PtBaF5 in #2 | r²SCAN | net magnetic moment μ 0.00 μ_B/atom
Zn2CuYTe4 in #160 | r²SCAN | net magnetic moment μ 0.00 μ_B/atom
ZnMnF6 in R-3 | PBE | net magnetic moment μ 0.38 μ_B/atom; vs experimental value: saturation moment per atom 0.359 μB (LiSbF6 type, 4.2 K, magnetization vs 1/H)
Fe2Sr2O5 in #43 | r²SCAN+U | net magnetic moment μ 0.00 μ_B/atom
V2TiCr3O12 in #1 | r²SCAN+U | net magnetic moment μ 0.44 μ_B/atom
MgLi2GeS4 in #31 | r²SCAN | net magnetic moment μ 0.00 μ_B/atom
CoFe3ScLu in #198 | r²SCAN | net magnetic moment μ 1.13 μ_B/atom
LiAsF6 in Fm-3m | r²SCAN | net magnetic moment μ 0.00 μ_B/atom
In2ZrBr6 in Fm-3m | HSEsol | net magnetic moment μ 0.00 μ_B/atom
RbCsO in #189 | r²SCAN+rVV10 | net magnetic moment μ 0.00 μ_B/atom
RuTh2Si3 in #69 | r²SCAN | net magnetic moment μ 0.00 μ_B/atom
TlNa2Sb in #225 | r²SCAN | net magnetic moment μ 0.00 μ_B/atom